According to DFT (LDA), ZrTiF4 [Pm, monoclinic] (remark: doubtful: it includes the strain energy of another functional's geometry) has a mixing energy relative to TiF2 and ZrF2 in the R3m structure of 13.98 meV atom⁻¹.